Q: What does GGA-PBEsol give for N2VW (space group #25)?
A: The cell volume per atom is 9.3 Å3/atom.